Calculated properties

formula	space group	method	result
CsAuTl	P2<sub>1</sub>/c	r2SCAN meta-GGA	n(Tl 6p) per atom summed over filled states 1.9; occupied Tl 6p band center relative to the Fermi level -2.15 eV
LaPd<sub>2</sub>F<sub>8</sub>	C2/m	r2SCAN meta-GGA	splitting between the top valence band and the next same-spin band 0.45 eV
CaCu<sub>4</sub>S<sub>3</sub>	Cmcm	r2SCAN meta-GGA	principal component of the electric field gradient at the calcium site -1.49 ×10²¹ V/m²; η of the EFG at Ca 0.35; size of the Ca NMR quadrupolar coupling C<sub>Q</sub> 1.47 MHz; highest Ca NQR frequency 0.310 MHz
Y<sub>5</sub>Sb<sub>4</sub>S	Immm	r2SCAN+rVV10	average QTAIM atomic volume of Y 16.6 Å3; average QTAIM atomic volume of Sb 41.0 Å3; average QTAIM atomic volume of S 31.4 Å3
Cs2TeI4Cl2	I4/mmm	r2SCAN+rVV10	m* of holes parallel to the (001) plane 0.69 mₑ
ordered Sr<sub>0.5</sub>Ca<sub>0.5</sub>Al<sub>2</sub>O<sub>4</sub>	Imm2	r2SCAN meta-GGA	G 54.0 GPa; tensile modulus 137 GPa; Poisson's ratio 0.26; ρ<sub>calc</sub> 3.40 g cm⁻³; bulk modulus under hydrostatic loading 95.9 GPa; universal anisotropic index 0.13
AgHgF3	R3c	r2SCAN meta-GGA	principal component of the electric field gradient at the silver site 11.7 ×10²¹ V/m²; η of the EFG at Ag 0.00; principal component of the electric field gradient at the fluorine site 6.06 ×10²¹ V/m²; η of the EFG at F 0.78
C18H10F2N2O4	P-1	r2SCAN+rVV10	formation enthalpy -0.26 eV per atom